Simulation summary

| formula | case | functional | remark | IR intensity loss per cell (equivalent single line of the same peak height) [km/mol] |
|---|---|---|---|---|
| amorphous SiO2 with 4.1 OH per nm² | loss peak (mostly the O-H stretch of OH bonded to Hf and Si) in the infrared difference spectrum (after less before, reacting groups only, field normal to the surface, 20 cm-1 line width) of the step O-H* + (O)2HfCl2* → (O)3HfCl* + HCl (earlier: HfCl4 binds at O-H and loses Cl as HCl, then the grafted group loses Cl as HCl to another O-H), 1.5 nm² cell | r2SCAN+rVV10 | not checked against measurements; one small patch, and a learned potential made the glass; the product may have lower forms | 55 |